{"formula": "Sr2RhGaN", "sg": "P4/mmm", "xc": "GGA-PBEsol", "cell volume per atom [A^3/atom]": 21}